Crystal & Case & Functional & Remark & Result \\
\hline
reactant complex of the gas-phase protolysis MoH2Cp2 + CH3OH → MoH2(CH3O)Cp + CpH & spin-zero state & ωB97X-D3(BJ) & - & S$_{rel}$ (298 K, 1 bar, separated reactants as zero) -136.5 J/(mol K); total Hirshfeld charge of the reactant 1 fragment 0.08 e \\
stack of α-In2Se3 (fourfold side down), α-In2Se3 (fourfold side down) and α-In2Se3 (fourfold side up) (bottom to top) in AbBcA BaAcB AcBbA stacking & site order: bottom to top, uppercase = anion & LDA & not checked against measurements; rough, as the gap is nearly or fully closed & VBM relative to the vacuum level above -5.013 eV; E$_{CBM}$ w.r.t. the vacuum above the top surface -5.208 eV \\
gaseous (SiMeCl2)2 & name: 1,1,2,2-tetrachloro-1,2-dimethyldisilane & ωB97X-D3(BJ) & - & zero point energy (ZPE) 2.262 eV \\
aqueous Si(OH)F$_2$-OSiH$_3$ + H$_2$PO$_4$⁻ reaction (Si–O cleavage, SiO$_2$ cluster model) & associative pathway, 3 additional explicit waters, etchant concentration 1 mol/L & ωB97M-V/C-PCM//B3LYP-D4 & this method missed its lab check; the change with temperature is unreliable & per-bond log10 TST rate (rate in s⁻¹) for 1 M etchant at T = 80 °C 6.9; per-bond log10 TST rate (rate in s⁻¹) for 1 M etchant at T = 160 °C 6.2 \\
C$_2$H$_6$/Rh(111) & - & detailed balance with unit sticking on r²SCAN+rVV10//rev-vdW-DF2 & the same calculation in rev-vdW-DF2 missed its lab check on binding energies; the slab's lower magnetic state isn't used & log10 of the thermal desorption rate constant k$_{des}$ in s⁻¹ at 200 °C 10.1; log10 of the thermal desorption rate constant k$_{des}$ in s⁻¹ at 300 °C 10.7; log10 of the thermal desorption rate constant k$_{des}$ in s⁻¹ at 400 °C 11.1 \\
La interstitial in a-ZrO$_2$ & charge state +3, averaged over cells & r2SCAN & a learned potential made the glass; a saddle is unconfirmed & Bader net charge q$_B$ of La at the top of the migration barrier 2.11 e; total magnetic moment at the transition state of migration 0 μ_B; first-neighbor distance of La at the saddle point for migration 2.21 Å; strain energy of the glass at the transition state of migration 8.88 eV \\
Pca2₁ HfO$_2$ with 6.25% Cd on cation sites, compensated by vacancies on 3.12% of O sites & stress-free, one SQS (Hf$_{30}$Cd$_2$O$_{62}$), homogeneous switching, polar layers become spacers and spacers become polar & HSE06 on r²SCAN+rVV10 geometries & not checked against measurements & barrier height for polarization switching 67.4 meV per formula unit \\
CO adsorbed on bare Mo(110) & coverage 0.89 per nm², intact & rev-vdW-DF2 & the same calculation in r2SCAN+rVV10 missed its lab check & adsorbate binding energy E$_b$ (more negative = stronger binding) -1.97 eV \\